First-principles data

HSE06 hybrid DFT predicts that the AgBaBi(11-20) surface (space group No. 187) (7.3 Å film) (remark: doubtful: it includes the strain energy of another functional's geometry) has a specific surface energy of 0.61 J/m2.

DFT (PBEsol) predicts that the CuFePd<sub>2</sub>(1 0 0) surface (space group No. 139) (3.9 Å film) has a specific surface energy of 2.02 J/m2.